Simulation summary

crystal, case, functional, remark, result
vitreous Hf₂Si₂O₅N₂, "one triplet O2 molecule, at rest in the lowest-energy site of one cell, centered 2.63 Å from the nearest atom of the pristine glass, shortest O–O contact 2.66 Å", r²SCAN+rVV10, a learned potential made the glass; the search can miss sites where the gas takes an electron or reacts, "largest harmonic wavenumber of the guest species with the host immobilized 1620 cm^-1; 2nd highest harmonic eigenfrequency of the guest with the glass immobilised 200 cm^-1; 3rd largest harmonic wavenumber of the guest species with the host immobilized 150 cm^-1; ω_harm of the guest (4th highest mode, fixed host) 110 cm^-1; ω_harm of the guest (5th highest mode, fixed host) 90 cm^-1; ω_harm of the guest (6th highest mode, fixed host) 50 cm^-1"
vitreous La₂Si₂O₇, "one Kr atom, saddle point at a single cell's diffusion bottleneck, whose center is 1.98 Å from the closest atom of the guest-free glass, closest contact d(Kr–O) = 2.78 Å", r²SCAN+rVV10, a learned potential made the glass; bonds of the glass change; the gas only turns or shifts at the saddle; a lower path may be missing, largest harmonic wavenumber of the guest species with the host immobilized 160 cm^-1; 2nd highest harmonic eigenfrequency of the guest with the glass immobilised 130 cm^-1
vitreous GeS₂, "one NH3 molecule, static structure, most stable location in one simulation box, center-to-nearest-atom distance in undisturbed glass: 2.07 Å, shortest contact: N···Ge 1.98 Å", r²SCAN+rVV10, a learned potential made the glass; bonds of the glass change, "largest harmonic wavenumber of the guest species with the host immobilized 3400 cm^-1; 2nd highest harmonic eigenfrequency of the guest with the glass immobilised 3170 cm^-1; 3rd largest harmonic wavenumber of the guest species with the host immobilized 3080 cm^-1; ω_harm of the guest (4th highest mode, fixed host) 1580 cm^-1; ω_harm of the guest (5th highest mode, fixed host) 1540 cm^-1; ω_harm of the guest (6th highest mode, fixed host) 1300 cm^-1"
amorphous hydrogenated silicon-rich nitride (SiN:H) with 13 atomic percent hydrogen (simulation cell Si₅₂N₅₆H₁₆), "one He atom, static structure, most stable location in one simulation box, center-to-nearest-atom distance in undisturbed glass: 2.15 Å, shortest contact: He···H 2.19 Å", r²SCAN+rVV10, the glass is a bond-switching model, largest harmonic wavenumber of the guest species with the host immobilized 200 cm^-1; 2nd highest harmonic eigenfrequency of the guest with the glass immobilised 150 cm^-1; 3rd largest harmonic wavenumber of the guest species with the host immobilized 100 cm^-1
"borosilicate glass (Si₃₀B₈O₇₂ model, Si:B = 15:4)", "one triplet O2 molecule, at one cell's bottleneck, in a ring of 8 Si and 8 O atoms, centred 1.98 Å from the nearest atom of the undisturbed glass, closest contact O to B 2.60 Å, at the transition state", r²SCAN+rVV10, the glass is a bond-switching model; the search can miss sites where the gas takes an electron or reacts, "largest harmonic wavenumber of the guest species with the host immobilized 1630 cm^-1; 2nd highest harmonic eigenfrequency of the guest with the glass immobilised 250 cm^-1; 3rd largest harmonic wavenumber of the guest species with the host immobilized 230 cm^-1; ω_harm of the guest (4th highest mode, fixed host) 120 cm^-1; ω_harm of the guest (5th highest mode, fixed host) 110 cm^-1"
vitreous Sc₂O₃, "one Ne atom, at one cell's bottleneck, in a ring of 4 Sc and 4 O atoms, centred 1.54 Å from the nearest atom of the undisturbed glass, closest contact Ne to Sc 2.23 Å, at the transition state", r²SCAN+rVV10, a learned potential made the glass; bonds of the glass change, largest harmonic wavenumber of the guest species with the host immobilized 390 cm^-1; 2nd highest harmonic eigenfrequency of the guest with the glass immobilised 290 cm^-1
vitreous Y₂Si₂O₇, "one triplet O2 molecule, static structure, most stable location in one simulation box, center-to-nearest-atom distance in undisturbed glass: 2.44 Å, shortest contact: O···Y 2.51 Å", r²SCAN+rVV10, a learned potential made the glass; the search can miss sites where the gas takes an electron or reacts, "largest harmonic wavenumber of the guest species with the host immobilized 1520 cm^-1; 2nd highest harmonic eigenfrequency of the guest with the glass immobilised 250 cm^-1; 3rd largest harmonic wavenumber of the guest species with the host immobilized 230 cm^-1; ω_harm of the guest (4th highest mode, fixed host) 210 cm^-1; ω_harm of the guest (5th highest mode, fixed host) 170 cm^-1; ω_harm of the guest (6th highest mode, fixed host) 140 cm^-1"